[PBEsol] monoclinic indium germanate, substitutional Nb on the In site, sublattice concentration 1/6 (remark: doubtful): net spin magnetisation per cell = 0.122 μ_B, highest spin magnetic moment among all atomic sites = 0.034 μ_B
[HSE12s] Ti2Ni2Al (P4/mbm), (100) surface, 10.1 Å film (remark: doubtful: it includes the strain energy of another functional's geometry): surface formation energy = 2.50 J m-2
[MS-PBEl] AlHf3N (Cmcm): N(E) within ~0.4 eV of E_F = 0.492 states/eV per atom
[PBEsol+D3(BJ)] HgCd2Mg2S5 (010) (Cm), 8.2 Å thick film (remark: doubtful: it includes the strain energy of another functional's geometry): surface formation energy = 0.66 J m-2